According to r2SCAN+D3(BJ), ordered Cd0.5Zn0.5S0.75Se0.25 [Cmm2] has a harmonic mean of the directional hole effective masses of 0.361 m_e.
According to LDA, Y2Au3Si [R-3m] has an average volume per atom of 19 Å^3/atom.